At the the RPA on a reaction (on r²SCAN's orbitals, with some energies from r²SCAN) level, CuSe₂ in #205 (remark: from its rivals) shows a RPA average voltage vs. Li down to 0.05 V of 1.85 V. According to the RPA on a reaction (on r²SCAN's orbitals, with some energies from r²SCAN), Cu3MoSe4 in P-43m (remark: from its rivals) has a RPA average voltage vs. Li down to 0.05 V of 1.56 V.